- Ti2TaNbN4 (space group #160), (0001)-plane biaxial strain: +1.6%, cell clamped out of plane: DFT (LDA) density of states within about 0.2 eV of the Fermi level 0.447 states/eV per atom
- Ni2InSb (space group #225): DFT (LDA) density of states within about 0.2 eV of the Fermi level 0.533 states/eV per atom, mean Fermi velocity 4.832 10⁵ m/s